Computed values

r²SCAN+D3(BJ)-ATM predicts that magnesium cadmium telluride (Mg2CdTe3) (space group Cmc2_1, no. 36) has a formation energy of -0.87 eV per atom.